Y₃NiSn₅ [P31m] by DFT (LDA) => density of states within about 0.4 eV of the Fermi level 0.610 states/eV per atom
MgCo₂B₂ [I4/mmm] by DFT (r2SCAN) => lattice constant a 3.435 Å, lattice constant c 8.143 Å, density 5.660 g/cm³, mean distance to the nearest neighbour 2.104 Å, shortest distance between two atoms 1.928 Å
Nb₃Mo₄ [R3m], neutral Mo-on-Nb antisite defect (site 3 of 3), 28 atoms per supercell by hybrid DFT (HSE06) => density of states within about 0.4 eV of the Fermi level 0.461 states/eV per atom
stannite Cu2HgSiTe4 [I-42m], Pb substituting for Si, 1 in 4 by DFT (r2SCAN) => lattice constant a 6.194 Å, lattice constant c 12.00 Å, mean distance from the doped site to its 4 nearest neighbours 2.880 Å, change in volume per atom 2.741 %
Rh₄Co [C2/m] by DFT (PBEsol) => lattice constant a 4.591 Å, lattice constant b 2.647 Å, lattice constant c 10.80 Å, density 12.02 g/cm³, mean distance to the nearest neighbour 2.589 Å, mean distance from Co to its 12 nearest neighbours 2.600 Å
Ti5Rh3 [Im-3m] by DFT (r2SCAN) => lattice constant a 6.206 Å
RbK₅AsBi [P6̄m2] by DFT (PBEsol) => volume 41.4 Å³ per atom
CrTi₃C₃N [Cm], neutral C vacancy (site 1 of 3), 32 atoms per supercell by DFT (r2SCAN) => density of states within about 0.4 eV of the Fermi level 0.252 states/eV per atom, spin polarisation near the Fermi level -0.64 %, net spin moment of the cell 0.124 μB, largest spin moment on one atom 2.303 μB
Sc₄C₂F₃, B substitutional on C in a sheet, 1 of 8 replaced by DFT (LDA) (remark: doubtful) => work function 4.36 eV
ZnSiO3 [Ibam], Ga substituting for Si, 1 in 12 by hybrid DFT (HSE06) => computed widest gap near the Fermi level 4.550 eV, computed gap between filled and empty levels 0.667 eV, net spin moment of the cell 1 μB, largest spin moment on one atom 0.408 μB
Sc₃Cu₂Zn₃ [P6̄2m], neutral He interstitial, 24-atom cell, chemical potentials of the pure elements by DFT (PBEsol) => defect formation energy 1.49 eV
Pt₂Si [I4/mmm], Sb substitutional on Pt, 25% Sb doping by hybrid DFT (HSE06) => density of states within about 0.4 eV of the Fermi level 0.326 states/eV per atom
AgInZrTe₃ [P2₁/m] by PET-OMat-S (machine-learned potential) => volume 30.4 Å³ per atom
Ca₂PtPd [Fm3̄m], (110) surface plane, 9.7 Å thick by optB88-vdW (remark: doubtful) => density of states within about 0.2 eV of the Fermi level 0.345 states/eV per atom
ThSi2-type YSi₂ [I4₁/amd] by DFT (LDA) => density of states within about 0.4 eV of the Fermi level 0.442 states/eV per atom
V5Al [Cmmm], (100) surface, 8.6 Å film by r2SCAN+D3(BJ)-ATM => density of states within about 0.2 eV of the Fermi level 1.167 states/eV per atom
PdAuIn2 [P4/mmm], (110) surface, 9.4 Å film by hybrid DFT (HSE06) => density of states within about 0.2 eV of the Fermi level 0.296 states/eV per atom
WMo2S3Se3 [P3m1], neutral Mo vacancy (next to 3 S and 3 Se), 36-atom cell, from the pure elements by HSE06+D3(BJ) (remark: doubtful: it includes the strain energy of another functional's geometry) => defect formation energy 6.88 eV
Hf₂ZrSnS₈ [C2/m], nanosheet, 2-layer by r2SCAN+D3(BJ) => electron affinity 5.56 eV
cubic SrTiO3 [Pm-3m], Ce substituting for Sr, 12.5% Ce by hybrid DFT (HSE06) => computed gap between filled and empty levels 0.000 eV, largest spin moment on one atom 0.973 μB
ceria (CeO2) [Fm-3m], C substituting for O, 2.5% C by DFT (r2SCAN) => net spin moment of the cell 2 μB, largest spin moment on one atom 1.159 μB
ordered In₀.₁₂₅Ga₀.₃₇₅Al₀.₅Se [P3m1], neutral Ga-on-Se antisite defect (site 5 of 8), 48 atoms per supercell by M05 => computed widest gap near the Fermi level 0.378 eV, computed gap between filled and empty levels 0.000 eV, net spin moment of the cell 1 μB, largest spin moment on one atom 0.134 μB
Mg2Co4As3P [Amm2] by hybrid DFT (HSE06) (remark: doubtful) => volume 14.4 Å³ per atom
Fe4GaAl5 [P4/mmm], Li substituting for Ga, 1 in 4 by DFT (PBEsol) => substitution energy -0.77 eV